- indium gallium oxide (amorphous, 1 In per 2 Ga), H atom (neighbours Ga at 2.11 Å (which has 4 O); nearest O at 2.28 and 2.28 Å) with the most spin in its sphere at interstitial H (charge 0; as H on metal; nearest metals Ga at 2.1 Å, Ga at 2.5 Å, In at 2.5 Å, Ga at 2.6 Å and Ga at 3.1 Å): r2SCAN meta-GGA (remark: a learned potential made the glass; this form is never the stable one in HSE06) ¹H isotropic hyperfine coupling constant 1245 MHz, principal hyperfine parameter A_ii of ¹H (smallest in magnitude) 1239 MHz, ¹H HFCC (intermediate-magnitude principal component) 1247 MHz, ¹H hyperfine interaction along the principal axis of strongest coupling 1248 MHz
- F-terminated wurtzite ZnO(10-10) with 11.9 F/nm², ligand transfer F* + Zn(CH3)2 → CH3* + ZnF(CH3), which hands CH3 to a top Zn atom (originally bonded to 4 F and 1 O), 1.34 nm² supercell: HSE06-D3(BJ)//r2SCAN+rVV10 (remark: not checked against measurements; other bonds change too; the surface is metastable, as it has a lower form) energy of the separated products relative to the separated reactants 0.46 eV, reaction energy with products still adsorbed, relative to the separated reactants -0.89 eV, E_des(product) 1.36 eV
- amorphous Al2O3 surface bearing 7.2 OH groups per nm², reaction FC6H4NH2 → C6H5FN* + H* (by N-H scission), 1.11 nm² surface unit cell, gas-phase pressure of 10 Pa: transition-state theory on rev-vdW-DF2//r2SCAN+rVV10 (remark: this method missed its lab check on sticking probabilities; one patch of a glass that a learned potential made; the slab has a lower form; with estimated vibrations) lg(k/s⁻¹) for the reaction starting from the adsorbed state, 250 °C 2.8
- the gas-phase ion-pair formation e⁻ + SeO2Br2 → SeOBr2⁺ + O⁻ + e⁻: CCSD(T)//ωB97X-D3(BJ) (remark: not checked against measurements) thermodynamic threshold (T = 0 K) 11.40 eV
- near-interface oxygen vacancy in a-Al2O3/a-In3GaZn2O8, interface 2, depth 6.7 Å into a-In3GaZn2O8, 4 indium neighbors: TASK (remark: one site in one model; shallow levels aren't counted; the defect moves or rebonds away from this site; a lower structure may be missing) thermodynamically stable charge state with E_F at the valence band maximum of amorphous In3GaZn2O8 2 e, stable charge q with the Fermi energy at the amorphous In3GaZn2O8 conduction-band edge 0.00 e
- bare Ru(0001), reacted MeSH (split into CH3S (on Ru) and H (on Ru)), coverage 0.99 per nm²: r2SCAN on r2SCAN+rVV10 geometries (remark: other products may be lower) work function after adsorption 4.21 eV
- InGaZnO4 (P2/m), Ir on Ga's site, Ga and Zn ordered in rows, charge +2, atom: Zn with 5 O at 1.94 to 2.29 Å, 3.4 Å from the defect: HSE06 ΔSCF on r2SCAN geometries (remark: such values missed their lab check, which had only other elements) Zn 2p core-level shift relative to the perfect crystal 0.93 eV
- second intermediate in the aqueous cleavage of the Si-O bond of Si(OH)3-OTi(OH)3 (a cluster model of a silicate of Ti) by HF with H3O⁺, 3 further explicit waters, etchant at 1 mol/L, its parts already together, associative path; at this point: adduct: B3LYP-D4/C-PCM internuclear distance of the scissile Si–O bond to the leaving group 1.650 Å, length of the new Si-F bond 1.694 Å, bond angle between the newly attached and departing groups 94 deg
- gas-phase ion-pair formation e⁻ + nBuNH2 → nPr⁻ + CH2NH2⁺ + e⁻, parent molecule: butylamine: PBE0-D3(BJ)//ωB97X-D3(BJ) (remark: not checked against measurements) thermodynamic threshold (T = 0 K) 9.86 eV
- Yb-doped monoclinic Hf0.5Zr0.5O2 (P21/c) with Yb on 6.25% of cation sites and charge-compensating vacancies on 1.56% of O sites, unstressed, disorder represented by a single Hf15Zr15Yb2O63 quasirandom cell: r2SCAN+rVV10 effective coordination number around Yb 6.3, average bond length of Yb 2.212 Å, effective coordination number around Hf 6.7, average bond length of Hf 2.126 Å, effective coordination number around Zr 6.6, average bond length of Zr 2.139 Å
- bixbyite In2O3, Cu(In), charge -1, spin 1/2, on the In site with 6 O at a mean 2.19 Å, about C2 symmetry, nucleus: O with 3 In at 2.07 to 2.14 Å, 2.43 Å from the atom with the most spin, mean of 2 alike: HSE06 hybrid DFT (remark: the sign means little, as η is near 1) C_Q(¹⁷O) 2.58 MHz, η 0.90
- SiCl(CH3)3 + HCOOH → SiCl(CH3)2(OCHO) + CH4 (gas-phase protonolysis): ωB97X-D3(BJ) r(Si–O) for the bond formed in the first product 1.70 Å, Mayer bond order (MBO) of the newly formed Si–O bond in the first product 1.03, Hirshfeld partial charge on the Si atom of the first product 0.44 e, H-C distance (new bond, second product) 1.10 Å, MBO of the newly formed H–C bond in product 2 1.00
- clean bixbyite Y2O3(111) surface, O atom (in ClMoO2; bonded to Mo, and to Y of the surface) of reacted MoO2Cl2 (split into ClMoO2 (on O and Y) and Cl (on Y)), surface coverage 0.52 nm⁻²: r2SCAN ΔSCF on r2SCAN+rVV10 geometries (remark: its lab check passed, but had no case like this; other products may be lower; less sure, as electrons probably drifted into a level that the hole pulls down) O 1s XPS peak position on a binding-energy scale zeroed at the adsorbate-free surface's vacuum level and calibrated with one measured line 534.87 eV, O 1s core-level shift with respect to the substrate line 1.06 eV, final-state relaxation term in BE(O 1s) − BE(substrate O 1s) -0.22 eV
- one Au atom on free-standing monolayer 1H-MoS2 with O in place of both S atoms of one column: HSE06+rVV10 on r2SCAN+rVV10 geometries (remark: the same calculation in r2SCAN+rVV10 missed its lab check; a site away from the opening is lower) E_b at the lowest-energy site, relative to the free atom (positive = bound) 0.74 eV, energy of the lowest-energy site referenced to the adatom on the pristine sheet 0.06 eV
- elementary step SiICH3* + * → SiCH3* + I* on tetragonal WSi2(112) with Si termination: rev-vdW-DF2 (remark: the saddle is mainly another motion than the bond's breaking) d(Si–I) at the transition state for the bond being cleaved 2.62 Å, rigid-slab imaginary frequency at the first-order saddle point, given as a positive number 16 1/cm, net Bader charge of the adsorbate at the transition state -0.09 e, ZPE correction to E_a,fwd -0.01 eV
- β-Ga2O3 (C2/m), Mg on Ga's site, on the Ga site with 6 O neighbours at a mean 2.00 Å, net spin 1 μB at charge 0 and 0 μB at charge -1: r2SCAN meta-GGA (remark: this level is far from its measurements) configuration-coordinate difference ΔQ between the q = 0 and q = -1 equilibrium geometries 0.88 amu^½ Å, largest atomic displacement between the 0 and -1 charge states 0.05 Å